Calculated properties

In3GaNAs3 (010) surface (Cm), 8.1 Å thick film; DFT-r2SCAN; VBM depth below vacuum: 5.31 eV
ordered Cd0.8Zn0.2Se (11-20) surface (R3m), 4.2 Å thick film; r2SCAN+D3(BJ); VBM depth below vacuum: 6.02 eV
Tl2ReCl2Br4 (001) surface (C2/m), 11.8 Å thick film; DFT-PBEsol (remark: not the ground state); VBM depth below vacuum: 5.43 eV
ordered Mg0.2Cd0.2Hg0.6S (11-20) surface (R3m), 8.3 Å thick film; DFT-HSE06; VBM depth below vacuum: 6.37 eV